Simulation summary

Compound  Space group  System  Theory  Median phonon MFP for thermal transport [nm]  v_median of heat-carrying phonons [km s⁻¹]  Median τ of heat-carrying phonons [ps]
As2 Ca1 Mn2  P-3m1  T/K = 600  r²SCAN  13  2.4  5.2
Ni1 O8 P2 Sn1  P2_1/m  T/K = 600  r²SCAN+U  25  3.1  7.6
Co1 N3 Sr3  P6_3/m  T/K = 300  r²SCAN  45  2.7  16
CuMnCrS4  Imma  at 600 K  r²SCAN  72  3.1  19
Cd2 Mg1 Se3  Imm2  T/K = 300  r²SCAN+rVV10  120  1.9  67
Al1 Ba2 Nd1 O5  P2_1  T/K = 300  r²SCAN  1.1  1.7  1.1
La3Ga5HfO14  P321  at 300 K  r²SCAN  6.6  2.2  2.6
Ge2 P2 Sr1  P4_2mc  T/K = 300  r²SCAN  34  2.9  8.9
In1 Pt2 Sb1 Zr2  I-42d  T/K = 600  r²SCAN  34  2.3  14
2H-LiNbS2  -  T/K = 300  r²SCAN  32  3.3  12
Cd1 In2 Se4  I-42m  T/K = 600  r²SCAN+rVV10  22  1.6  13
O6 Pd2 Zr1  P-31m  T/K = 600  r²SCAN  30  3.3  7.1
O4 Sn1 W1  P2_1/c  T/K = 300  r²SCAN  18  1.8  9.4
GaSnMoO6  P42nm  at 600 K  r²SCAN+U  20  3.8  4.2
Ba3 Se2 Te1  P-3m1  T/K = 300  r²SCAN+rVV10  30  1.7  16
Bi2 Ca1 O6 Pd1  R3  T/K = 300  r²SCAN  14  2.1  6.0